{"compound": "orthorhombic AgTeY₂", "space_group": "Cmcm, #63", "method": "r2SCAN+rVV10", "field gradient Vzz (Ag) [×10²¹ V/m²]": -8.47, "field gradient's asymmetry (Ag)": 0.23, "field gradient Vzz (Te) [×10²¹ V/m²]": -2.42, "field gradient's asymmetry (Te)": 0.22}
{"compound": "orthorhombic B₆Ti₃V₂", "space_group": "Cmmm, #65", "method": "r²SCAN", "field gradient Vzz (V) [×10²¹ V/m²]": 2.31, "field gradient's asymmetry (V)": 0.17, "quadrupole coupling size (V) [MHz]": 2.90, "highest NQR line (V) [MHz]": 0.619}
{"compound": "AgHf4S8", "space_group": "R-3m", "method": "r²SCAN", "field gradient Vzz (Ag) [×10²¹ V/m²]": -1.78, "field gradient's asymmetry (Ag)": 0.00}
{"compound": "monoclinic Br₂Tc", "space_group": "C2/m, #12", "method": "r2SCAN+rVV10", "field gradient Vzz (Tc) [×10²¹ V/m²]": 35.1, "field gradient's asymmetry (Tc)": 0.08, "quadrupole coupling size (Tc) [MHz]": 109, "highest NQR line (Tc) [MHz]": 18.2}
{"compound": "Al3S3I", "space_group": "Pnma", "method": "r2SCAN+rVV10", "field gradient Vzz (I) [×10²¹ V/m²]": 52.4, "field gradient's asymmetry (I)": 0.30, "quadrupole coupling size (I) [MHz]": 872, "highest NQR line (I) [MHz]": 257}
{"compound": "orthorhombic Co₂GdIn", "space_group": "Pmma, #51", "method": "r²SCAN", "field gradient Vzz (Gd) [×10²¹ V/m²]": 8.71, "field gradient's asymmetry (Gd)": 0.74, "quadrupole coupling size (Gd) [MHz]": 267, "highest NQR line (Gd) [MHz]": 145, "field gradient Vzz (In) [×10²¹ V/m²]": 4.95, "field gradient's asymmetry (In)": 0.30}
{"compound": "C14H10Cl2N4", "space_group": "C2/c", "method": "r2SCAN+rVV10", "field gradient Vzz (Cl) [×10²¹ V/m²]": 35.3, "field gradient's asymmetry (Cl)": 0.10, "quadrupole coupling size (Cl) [MHz]": 69.7, "highest NQR line (Cl) [MHz]": 34.9}
{"compound": "CaRhPtGa2", "space_group": "P4/nmm", "method": "r²SCAN", "field gradient Vzz (Ca) [×10²¹ V/m²]": 0.17, "field gradient's asymmetry (Ca)": 0.00, "quadrupole coupling size (Ca) [MHz]": 0.167, "highest NQR line (Ca) [MHz]": 0.036, "field gradient Vzz (Rh) [×10²¹ V/m²]": 8.76, "field gradient's asymmetry (Rh)": 0.00}
{"compound": "cubic Cd₂Fe₂O₇", "space_group": "Fd3̄m, #227", "method": "r2SCAN+U", "field gradient Vzz (Cd) [×10²¹ V/m²]": -18.7, "field gradient's asymmetry (Cd)": 0.00, "field gradient Vzz (Fe) [×10²¹ V/m²]": 1.17, "field gradient's asymmetry (Fe)": 0.00}
{"compound": "monoclinic PbSe₅U₂", "space_group": "P2₁/c, #14", "method": "r2SCAN+rVV10", "field gradient Vzz (Pb) [×10²¹ V/m²]": -18.6, "field gradient's asymmetry (Pb)": 0.43}
{"compound": "C13H12ClN3O3S", "space_group": "P-1", "method": "r2SCAN+rVV10", "field gradient Vzz (S) [×10²¹ V/m²]": 5.39, "field gradient's asymmetry (S)": 0.32, "quadrupole coupling size (S) [MHz]": 9.05, "highest NQR line (S) [MHz]": 4.60, "field gradient Vzz (Cl) [×10²¹ V/m²]": 35.5, "field gradient's asymmetry (Cl)": 0.07}
{"compound": "Rb2GaAlS4", "space_group": "Fddd", "method": "r2SCAN+rVV10", "field gradient Vzz (S) [×10²¹ V/m²]": -7.42, "field gradient's asymmetry (S)": 0.96, "quadrupole coupling size (S) [MHz]": 12.5, "highest NQR line (S) [MHz]": 7.13}
{"compound": "EuNiAl4Si2", "space_group": "P4/mmm", "method": "r²SCAN", "field gradient Vzz (Si) [×10²¹ V/m²]": 1.58, "field gradient's asymmetry (Si)": 0.00}
{"compound": "tetragonal CSc₂ZnZr", "space_group": "P4/mmm, #123", "method": "r²SCAN", "field gradient Vzz (C) [×10²¹ V/m²]": -0.40, "field gradient's asymmetry (C)": 0.00}
{"compound": "triclinic F₈NaPu₂", "space_group": "P1̄, #2", "method": "r2SCAN+U", "field gradient Vzz (Na) [×10²¹ V/m²]": -1.25, "field gradient's asymmetry (Na)": 0.33, "quadrupole coupling size (Na) [MHz]": 3.15, "highest NQR line (Na) [MHz]": 1.61}
{"compound": "orthorhombic Ru₆Ti₅Zn", "space_group": "Immm, #71", "method": "r²SCAN", "field gradient Vzz (Zn) [×10²¹ V/m²]": -0.17, "field gradient's asymmetry (Zn)": 0.82, "quadrupole coupling size (Zn) [MHz]": 0.508, "highest NQR line (Zn) [MHz]": 0.139}
{"compound": "orthorhombic AlB₄CrFe₂", "space_group": "Pmmm, #47", "method": "r²SCAN", "field gradient Vzz (Cr) [×10²¹ V/m²]": -1.48, "field gradient's asymmetry (Cr)": 0.87, "quadrupole coupling size (Cr) [MHz]": 5.37, "highest NQR line (Cr) [MHz]": 3.00, "field gradient Vzz (Fe) [×10²¹ V/m²]": 1.95, "field gradient's asymmetry (Fe)": 0.56}
{"compound": "tetragonal AgBaGe₂In", "space_group": "I4̄m2, #119", "method": "r²SCAN", "field gradient Vzz (Ba) [×10²¹ V/m²]": 3.77, "field gradient's asymmetry (Ba)": 0.00, "quadrupole coupling size (Ba) [MHz]": 21.5, "highest NQR line (Ba) [MHz]": 10.8, "field gradient Vzz (Ag) [×10²¹ V/m²]": -3.39, "field gradient's asymmetry (Ag)": 0.00}
{"compound": "Zr4AuC2S", "space_group": "P-6m2", "method": "r²SCAN", "field gradient Vzz (C) [×10²¹ V/m²]": 0.22, "field gradient's asymmetry (C)": 0.00, "field gradient Vzz (S) [×10²¹ V/m²]": 2.61, "field gradient's asymmetry (S)": 0.00, "quadrupole coupling size (S) [MHz]": 4.37, "highest NQR line (S) [MHz]": 2.19}
{"compound": "orthorhombic InLa₂Rh₂", "space_group": "Immm, #71", "method": "r²SCAN", "field gradient Vzz (In) [×10²¹ V/m²]": 15.3, "field gradient's asymmetry (In)": 0.40, "quadrupole coupling size (In) [MHz]": 286, "highest NQR line (In) [MHz]": 47.0}
{"compound": "CuHfSnS4", "space_group": "Imma", "method": "r²SCAN", "field gradient Vzz (Cu) [×10²¹ V/m²]": -1.09, "field gradient's asymmetry (Cu)": 0.96, "quadrupole coupling size (Cu) [MHz]": 5.82, "highest NQR line (Cu) [MHz]": 3.33, "field gradient Vzz (Hf) [×10²¹ V/m²]": -8.08, "field gradient's asymmetry (Hf)": 0.36}
{"compound": "MnPd14Al", "space_group": "P4/mmm", "method": "r²SCAN", "field gradient Vzz (Mn) [×10²¹ V/m²]": -0.25, "field gradient's asymmetry (Mn)": 0.00, "quadrupole coupling size (Mn) [MHz]": 2.00, "highest NQR line (Mn) [MHz]": 0.601, "field gradient Vzz (Al) [×10²¹ V/m²]": -0.40, "field gradient's asymmetry (Al)": 0.00}
{"compound": "P", "space_group": "P-3m1", "method": "r2SCAN+rVV10", "field gradient Vzz (P) [×10²¹ V/m²]": -6.91, "field gradient's asymmetry (P)": 0.00}
{"compound": "orthorhombic GaSbSe₅Sr₂", "space_group": "Cmc2₁, #36", "method": "r2SCAN+rVV10", "field gradient Vzz (Ga) [×10²¹ V/m²]": -3.33, "field gradient's asymmetry (Ga)": 0.46, "quadrupole coupling size (Ga) [MHz]": 13.8, "highest NQR line (Ga) [MHz]": 7.12, "field gradient Vzz (Sb) [×10²¹ V/m²]": -10.0, "field gradient's asymmetry (Sb)": 0.07}